First-principles data

At the HSEsol level, Ba3SrSeTe3 (Amm2) (remark: doubtful: it includes the strain energy of another functional's geometry) shows an alloy formation enthalpy from the Cmmm parent compounds Ba4SeTe3 and Sr4SeTe3 of 12.70 meV per atom.